DFT results

According to PET-MAD-S 1.6 (machine-learned potential), SrMgAg (space group Pnma) has a shear modulus (Hill average) of 15.36 GPa, a Young's modulus (Hill average) of 40.22 GPa, a Poisson's ratio (Hill average) of 0.309, a longitudinal speed of sound in a polycrystal of 3.563 km/s, a transverse speed of sound in a polycrystal of 1.873 km/s and an elastic Debye temperature of 205.9 K.
According to DFT-PBEsol, ordered Cd0.5Hg0.5S0.25Se0.75 (space group P3m1, No. 156) has a shear modulus (Hill average) of 14.54 GPa, a Young's modulus (Hill average) of 39.97 GPa, an elastic constant C11 of 73.86 GPa, an elastic constant C12 of 46.48 GPa, an elastic constant C13 of 38.42 GPa and an elastic constant C33 of 84.52 GPa.
At the PET-MAD-S 1.6 (machine-learned potential) level, Cl1 I1 P1 Sb1 Sr4 (space group P2/m, No. 10) shows a shear modulus (Hill average) of 16.13 GPa, a Young's modulus (Hill average) of 40.51 GPa, a highest zone-centre vibration of the computed cell of 225.2 cm⁻¹, a Poisson's ratio (Hill average) of 0.256, a longitudinal speed of sound in a polycrystal of 3.550 km/s and a transverse speed of sound in a polycrystal of 2.034 km/s.
At the DFT-PBEsol level, CuCd2InS4 (space group I-42m) shows a shear modulus (Hill average) of 21.53 GPa, a Young's modulus (Hill average) of 58.48 GPa, an elastic constant C11 of 83.79 GPa, an elastic constant C12 of 60.09 GPa, an elastic constant C13 of 60.98 GPa and an elastic constant C33 of 88.03 GPa.
At the MACE-MPA-0 (machine-learned potential) level, barium zinc oxide (BaZn2O3) (space group Immm, No. 71) shows a shear modulus (Hill average) of 48.91 GPa, a Young's modulus (Hill average) of 127.1 GPa and a Poisson's ratio (Hill average) of 0.299.
At the PET-OMat-S (machine-learned potential) level, Pb2Sn2SeTe2S (space group Pm) shows a shear modulus (Hill average) of 13.26 GPa, a Young's modulus (Hill average) of 34.44 GPa, a highest zone-centre vibration of the computed cell of 189.2 cm⁻¹, an energy of mixing from Pb2Sn2SeTe3 and Pb2Sn2SeS3 in the R3m structure of 18.52 meV/atom, a Poisson's ratio (Hill average) of 0.298 and a longitudinal speed of sound in a polycrystal of 2.623 km/s.
At the PET-MAD-S 1.6 (machine-learned potential) level, Ga2Al10As7PSb4 (space group Cm) shows a shear modulus (Hill average) of 34.91 GPa, a Young's modulus (Hill average) of 88.17 GPa, a highest zone-centre vibration of the computed cell of 415.6 cm⁻¹, an energy of mixing from GaAl5As4Sb2 and GaAl5P4Sb2 in the P3m1 structure of 4.700 meV/atom, a Poisson's ratio (Hill average) of 0.263 and a Vickers hardness (empirical estimate) of 5.271 GPa.
According to PET-MAD-S 1.6 (machine-learned potential), Cs2SiH6 (space group P-3m1) (remark: doubtful: it relaxed to a cell whose proportions differ from the given one's by over 8%) has a shear modulus (Hill average) of 11.52 GPa, a Young's modulus (Hill average) of 28.10 GPa, an elastic constant C11 of 44.03 GPa, an elastic constant C12 of 12.06 GPa, an elastic constant C13 of 7.33 GPa and an elastic constant C33 of 20.51 GPa.
According to PET-MAD-S 1.6+D3(BJ) (machine-learned potential), ordered In0.875Ga0.125Se (space group R3m, No. 160) has a shear modulus (Hill average) of 16.39 GPa, a Young's modulus (Hill average) of 41.64 GPa, an elastic constant C11 of 72.86 GPa, an elastic constant C12 of 24.32 GPa, an elastic constant C13 of 12.54 GPa and an elastic constant C33 of 41.72 GPa.
At the PET-OMAD-S (machine-learned potential) level, intermetallic Ru3PtZn (space group C2/c, No. 15) shows a shear modulus (Hill average) of 129.9 GPa, a Young's modulus (Hill average) of 335.5 GPa, a highest zone-centre vibration of the computed cell of 237.4 cm⁻¹, a Poisson's ratio (Hill average) of 0.291, a longitudinal speed of sound in a polycrystal of 5.657 km/s and a transverse speed of sound in a polycrystal of 3.072 km/s.
According to PET-OMat-S (machine-learned potential), magnesium cobalt copper oxide (Mg2CoCu3O6) (space group Pm, No. 6) has a shear modulus (Hill average) of 50.15 GPa, a Young's modulus (Hill average) of 125.4 GPa, a highest zone-centre vibration of the computed cell of 541.2 cm⁻¹, a Poisson's ratio (Hill average) of 0.250, a longitudinal speed of sound in a polycrystal of 5.313 km/s and a transverse speed of sound in a polycrystal of 3.068 km/s.
At the SevenNet-l3i5 (machine-learned potential) level, Ag2 Ga2 O1 S3 (space group C2, No. 5) shows a shear modulus (Hill average) of 16.27 GPa, a Young's modulus (Hill average) of 44.63 GPa, a highest zone-centre vibration of the computed cell of 587.1 cm⁻¹, an energy of mixing from AgGaS2 and AgGaO2 in the I-42d structure of 31.03 meV/atom, a Poisson's ratio (Hill average) of 0.372 and a longitudinal speed of sound in a polycrystal of 4.043 km/s.
According to SevenNet-0 (machine-learned potential), GeO2 (space group C2/m) has a shear modulus (Hill average) of 79.00 GPa, a Young's modulus (Hill average) of 204.2 GPa, a Poisson's ratio (Hill average) of 0.292, a longitudinal speed of sound in a polycrystal of 6.913 km/s, a transverse speed of sound in a polycrystal of 3.744 km/s and an elastic Debye temperature of 572.1 K. Experimentally, GeO2 (amorphous) has a Young's modulus of 43.1 GPa, a Poisson's ratio of 0.192 and a longitudinal speed of sound of 3.61 km/s (290 K). Experimentally, GeO2 (rutile, P42/mnm) has a transverse speed of sound of 4.9 km/s (298 K). Experimentally, GeO2 (tetragonal, P42/mnm) has a shear modulus of 150 GPa (isotropic average) and a Debye temperature of 870 K.
At the MACE-MPA-0 (machine-learned potential) level, γ-Mg2GeO4 shows a shear modulus (Hill average) of 94.25 GPa, a Young's modulus (Hill average) of 235.1 GPa, an elastic constant C11 of 258.2 GPa, an elastic constant C12 of 103.3 GPa, an elastic constant C44 of 107.5 GPa and a Poisson's ratio (Hill average) of 0.247. Experiment gives Mg2GeO4 (Fd-3m) a shear modulus of 110 GPa (spinel, single crystal, 298 K), a C11 of 300 GPa (spinel, single crystal, 298 K), a C12 of 118 GPa (spinel, single crystal, 298 K) and a C44 of 126 GPa (spinel, single crystal, 298 K).
At the hybrid DFT (HSE06) level, As1 Ga6 P5 (space group C2, No. 5) shows a shear modulus (Hill average) of 55.34 GPa, a Young's modulus (Hill average) of 136.4 GPa, a Poisson's ratio (Hill average) of 0.232, a Vickers hardness (empirical estimate) of 8.357 GPa, a longitudinal speed of sound in a polycrystal of 6.067 km/s and a transverse speed of sound in a polycrystal of 3.583 km/s.
According to SevenNet-l3i5 (machine-learned potential), intermetallic Ta2Pd3 (space group I4/mmm, No. 139) has a shear modulus (Hill average) of 38.11 GPa, a Young's modulus (Hill average) of 106.8 GPa, an elastic constant C11 of 238.5 GPa, an elastic constant C12 of 139.0 GPa, an elastic constant C13 of 154.9 GPa and an elastic constant C33 of 250.2 GPa.
At the MACE-MPA-0 (machine-learned potential) level, intermetallic Rh6CoNiAl8 (space group I4/mmm, No. 139) shows a shear modulus (Hill average) of 98.29 GPa, a Young's modulus (Hill average) of 252.6 GPa, a highest zone-centre vibration of the computed cell of 365.6 cm⁻¹, an energy of mixing from Rh3CoAl4 and Rh3NiAl4 in the P4/mmm structure of 4.221 meV/atom, a Poisson's ratio (Hill average) of 0.285 and a longitudinal speed of sound in a polycrystal of 6.595 km/s.
At the rVV10 level, Bi2Sb2STe5 (space group P2/m) shows a shear modulus (Hill average) of 18.84 GPa, a Young's modulus (Hill average) of 47.49 GPa and a Poisson's ratio (Hill average) of 0.260.
According to PET-OMat-S (machine-learned potential), Cu1 Hf1 In1 S2 Se1 (space group P21/m, No. 11) has a shear modulus (Hill average) of 18.26 GPa, a Young's modulus (Hill average) of 46.75 GPa, a highest zone-centre vibration of the computed cell of 310.5 cm⁻¹, an energy of mixing from InCuHfSe3 and InCuHfS3 in the P21/m structure of 11.25 meV/atom, a Poisson's ratio (Hill average) of 0.280 and a longitudinal speed of sound in a polycrystal of 3.175 km/s.
According to SevenNet-l3i5 (machine-learned potential), intermetallic Pd8Ni3Pt (space group P1, No. 1) has a shear modulus (Hill average) of 40.64 GPa, a Young's modulus (Hill average) of 112.5 GPa, a highest zone-centre vibration of the computed cell of 211.2 cm⁻¹, a Poisson's ratio (Hill average) of 0.384, a longitudinal speed of sound in a polycrystal of 4.303 km/s and a transverse speed of sound in a polycrystal of 1.866 km/s.
At the DFT-PBEsol level, ordered Cs0.5Rb1.5CuAs (space group Pm, No. 6) shows a shear modulus (Hill average) of 7.59 GPa, a Young's modulus (Hill average) of 20.15 GPa and a Poisson's ratio (Hill average) of 0.328.
At the PET-OMat-S (machine-learned potential) level, intermetallic Mn3Ni2 (space group P4/mmm, No. 123) shows a shear modulus (Hill average) of 47.45 GPa, a Young's modulus (Hill average) of 126.6 GPa, an elastic constant C11 of 149.4 GPa, an elastic constant C12 of 125.0 GPa, an elastic constant C13 of 111.0 GPa and an elastic constant C33 of 149.9 GPa.
At the SevenNet-0+D3(BJ) (machine-learned potential) level, K3Ag3Sb2 (space group R-3m) shows a shear modulus (Hill average) of 8.59 GPa, a Young's modulus (Hill average) of 22.91 GPa, an elastic constant C11 of 37.77 GPa, an elastic constant C12 of 15.74 GPa, an elastic constant C13 of 15.07 GPa and an elastic constant C33 of 39.76 GPa.
According to MACE-MPA-0 (machine-learned potential), intermetallic MgNi2Al (space group P4/mmm, No. 123) has a shear modulus (Hill average) of 52.25 GPa, a Young's modulus (Hill average) of 135.7 GPa, an elastic constant C11 of 152.4 GPa, an elastic constant C12 of 92.00 GPa, an elastic constant C13 of 96.59 GPa and an elastic constant C33 of 134.9 GPa.